Compound; Symmetry; Method; Remark; Enthalpy of formation [eV per atom]
Al5P2AsN2; I-4m2; HSE06; -; -0.76
Ba₂Se₃; Cmc2₁; r2SCAN; -; -1.84
MgNZr₃; Pm-3m; SevenNet-0 (machine-learned potential); -; -0.79
AlZr₅; Cmmm; AM05; doubtful: it includes the strain energy of another functional's geometry; -0.17
ordered In₀.₇₅Ga₀.₂₅Sb; I-42m; r2SCAN; -; -0.24
TiNbAl6; P4/mmm; PBEsol; -; -0.42
Be₃Mg₂S₂Se₃; R3m; PBEsol; -; -0.98
IrWO4; I41md; SOGGA; doubtful; -1.33
CsF₇LuY; Amm2; r2SCAN+D3(BJ); -; -4.20
Se₂Te; C2; rVV10; doubtful: it relaxed to a cell whose proportions differ from the given one's by over 8%; -0.02
ordered GaP₀.₇₅Sb₀.₂₅; P3m1; MACE-MPA-0 (machine-learned potential); -; -0.31
S₂Ta₃; I4/mmm; optB88-vdW; -; -0.73
ordered Ba₀.₅Sr₀.₅CaZnTe₃; Amm2; HSE06; -; -1.44
ordered Sc₀.₅Al₀.₅N; C2/m; PBEsol; -; -1.58
In₃Ir₂Mg₃Pt; P-62m; MS-PBEl; -; -0.35
AlZnZr₂; I4/mmm; AM05; -; -0.36
ordered Pt₂Pd₂Mg₀.₅Cd₀.₅; C2/m; LDA; doubtful: it includes the strain energy of another functional's geometry; -0.25
AuIn₂Sn; I-4m2; PET-OMat-S (machine-learned potential); -; -0.01
AgAlSc₄Se₈; P-42m; r2SCAN; -; -1.38
MgPbHg2S4; I-42m; r2SCAN; -; -0.62
Pd₅Sn₇; I4mm; LDA; doubtful: it includes the strain energy of another functional's geometry; -0.44
AlBaZn₂; Fm-3m; r2SCAN; -; -0.02
Pt3Au2; R-3m; HSE06; -; 0.02
Al₃AsP₂; Pmm2; r2SCAN; -; -0.70
Zn2TiSnO6; R3; r2SCAN; -; -2.16
half-Heusler HfPbPt; -; OFR2; -; -0.75
Ag₂BaSe₂; P-3m1; HSE06; -; -1.05
ordered Ti₀.₇₅Hf₀.₂₅Al₂; P3m1; r2SCAN+SOC; -; -0.43
Ga₅N₃P₂; R3m; HSE06; -; -0.26
Ca2RhNi2; Immm; PBEsol; -; -0.23
AgGaTi; P4/nmm; AM05; doubtful: it includes the strain energy of another functional's geometry; -0.20
COTa₂; P4/mmm; rev-vdW-DF2; -; -0.93